DFT results

harmonic transition-state theory on r²SCAN+rVV10//rev-vdW-DF2 run on the reaction CH3CH(CH3)NC(C)NCH(CH3)CH3* → CH3CH(CH3)NCC* + CH3CH(CH3)N* on Co/Si-terminated CoSi2(110) (remark: the same calculation in rev-vdW-DF2 missed its lab check on barriers) finished: log10 of the rate constant of the forward reaction in s⁻¹ at 200 °C = 5.6, log10 of the rate constant of the forward reaction in s⁻¹ at 300 °C = 7.0, log10 of the rate constant of the forward reaction in s⁻¹ at 400 °C = 7.9, log10 of the backward rate constant in site⁻¹ s⁻¹ at 300 °C and unit coverages = 7.1